DFT results

With SevenNet-l3i5 (machine-learned potential), we obtain for the (10-10) surface of ReB2-type RuB2 [P63/mmc] (10.0 Å film) a surface formation energy of 1.89 J/m2. With vdW-DF3-opt1, we obtain for the (010) surface of Sc6Au5Ga [Cmmm] (21.4 Å film) (remark: doubtful: it includes the strain energy of another functional's geometry) a surface formation energy of 1.33 J/m2. With r2SCAN+SOC, we obtain for the BaAlSiF(100) surface [P4/nmm] (12.6-Å-thick slab) (remark: doubtful: it includes the strain energy of another functional's geometry) a surface formation energy of 0.74 J/m2. Calculations on the Sc2Te3(010) surface [C2/m] (18.2-Å-thick slab) with DFT (r2SCAN) yield a surface formation energy of 0.36 J/m2. With DFT-PBEsol, we obtain for the PdNi2Zn3(110) surface [P4/mmm] (5.9-Å-thick slab) a surface formation energy of 1.75 J/m2. With DFT (LDA), we obtain for the GaAl3PSb3(11-20) surface [R3m] (6.4-Å-thick slab) (remark: doubtful: it includes the strain energy of another functional's geometry) a surface formation energy of 0.72 J/m2. Calculations on the (110) surface of Hf2CrRh [P4/mmm] (6.8 Å film) with hybrid DFT (HSE06) (remark: doubtful: it includes the strain energy of another functional's geometry) yield a surface formation energy of 1.66 J/m2. With optPBE-vdW, we obtain for the LaIrAl(010) surface [Pnma] (6.4-Å-thick slab) (remark: doubtful: it includes the strain energy of another functional's geometry) a surface formation energy of 1.28 J/m2. Calculations on the CaCu8As4(101) surface [I4/m] (3.6-Å-thick slab) with optPBE-vdW (remark: doubtful: it includes the strain energy of another functional's geometry) yield a surface formation energy of 0.90 J/m2. With MACE-MPA-0 (machine-learned potential), we obtain for the CuSe2(11-20) surface [P6_3/mmc] (9.5-Å-thick slab) a surface formation energy of 0.26 J/m2. With hybrid DFT (HSE06), we obtain for the Pt4Ag(101) surface [I4/m] (9.9-Å-thick slab) (remark: doubtful: it includes the strain energy of another functional's geometry) a surface formation energy of 1.95 J/m2. With DFT-PBEsol, we obtain for the Cs2NaScH6(110) surface [Fm-3m] (9.4-Å-thick slab) a surface formation energy of 0.32 J/m2. With DFT (LDA), we obtain for the Pt2Cu(010) surface [Cmcm] (11.5-Å-thick slab) (remark: doubtful: it includes the strain energy of another functional's geometry) a surface formation energy of 2.66 J/m2. Calculations on the Fe4Rh5Cu(101) surface [P4/mmm] (5.8-Å-thick slab) with DFT (r2SCAN) yield a surface formation energy of 2.47 J/m2. With PET-OMat-S (machine-learned potential), we obtain for the (11-20) surface of YNi2Cu [R-3m] (6.1 Å film) a surface formation energy of 1.56 J/m2. Calculations on the Ti4InGa(110) surface [C2/m] (11.4-Å-thick slab) with hybrid DFT (HSE06) (remark: doubtful: it includes the strain energy of another functional's geometry) yield a surface formation energy of 1.99 J/m2. Calculations on the Hf6VAs2(10-10) surface [P-62m] (19.1-Å-thick slab) with hybrid DFT (HSE06) (remark: doubtful: it includes the strain energy of another functional's geometry) yield a surface formation energy of 1.44 J/m2. Calculations on the RhPdBi4(101) surface [P4/mmm] (7.7-Å-thick slab) with hybrid DFT (HSE06) (remark: doubtful: it includes the strain energy of another functional's geometry) yield a surface formation energy of 0.54 J/m2. Calculations on the Ga2I3(100) surface [P2_1/c] (12.8-Å-thick slab) with DFT-PBEsol yield a surface formation energy of 0.09 J/m2. Calculations on the YMoN3(001) surface [C2/c] (8.6-Å-thick slab) with HISS+SOC (remark: doubtful: it includes the strain energy of another functional's geometry) yield a surface formation energy of 1.67 J/m2. With MACE-MPA-0+D3(BJ) (machine-learned potential), we obtain for the RbCrF6(11-20) surface [R-3] (7.5-Å-thick slab) (remark: doubtful) a surface formation energy of 0.15 J/m2. Calculations on the L12 Ag3In(111) surface (7.2-Å-thick slab) with DFT (r2SCAN) yield a surface formation energy of 0.73 J/m2. Calculations on the Sc3RhCu2(10-10) surface [P-3m1] (7.8-Å-thick slab) with DFT (r2SCAN) yield a surface formation energy of 1.66 J/m2. With MACE-MPA-0+D3(BJ) (machine-learned potential), we obtain for the TiVCoAl(110) surface [F-43m] (6.3-Å-thick slab) a surface formation energy of 2.78 J/m2. With DFT (r2SCAN), we obtain for the Ti2Se3(11-20) surface [R-3c] (12.5-Å-thick slab) a surface formation energy of 0.72 J/m2. Calculations on the Rh4PtAl5(110) surface [P4/mmm] (4.2-Å-thick slab) with hybrid DFT (HSE06) (remark: doubtful: it includes the strain energy of another functional's geometry) yield a surface formation energy of 2.00 J/m2. With HSE12s, we obtain for the MgZrPtAg(110) surface [F-43m] (9.3-Å-thick slab) (remark: doubtful: it includes the strain energy of another functional's geometry) a surface formation energy of 1.24 J/m2. Calculations on the Cu2O(101) surface [P4_32_12] (10.5-Å-thick slab) with DFT-PBEsol (remark: doubtful: the cells may differ in a second way, such as a distortion that only some of them made, so their differences needn't come from the stated change) yield a surface formation energy of 0.15 J/m2. Calculations on the Ca2CdAs2(100) surface [Cmc2_1] (8.6-Å-thick slab) with DFT-PBEsol yield a surface formation energy of 1.00 J/m2. With DFT (r2SCAN), we obtain for the TiNbMoAl(110) surface [P4mm] (9.2-Å-thick slab) a surface formation energy of 2.29 J/m2. With DFT-PBEsol, we obtain for the In2AlSb3(100) surface [Pmmn] (10.0-Å-thick slab) a surface formation energy of 0.42 J/m2. With HSE12, we obtain for the YIr2B2(010) surface [Fddd] (9.2-Å-thick slab) (remark: doubtful: it includes the strain energy of another functional's geometry) a surface formation energy of 2.08 J/m2.